formula & case & theory & remark & ε(0/-1) − E_VBM (monoclinic HfO2) [eV] & ε(-1/-2) − E_VBM (monoclinic HfO2) [eV] \\
\hline
Si on Hf's site near the interface of monoclinic HfO2(001) on amorphous SiO2 & 5.8 Å into monoclinic HfO2 from interface 1, site bonded to 7 O & r²SCAN & one site in one model; the same calculation in HSE06 missed its lab check & 4.08 & 4.29 \\